| Crystal | Space group | Method | Formation energy per atom [eV per atom] |
|---|---|---|---|
| TlGeSbSe3 | P21/m | r2SCAN+rVV10 | -0.30 |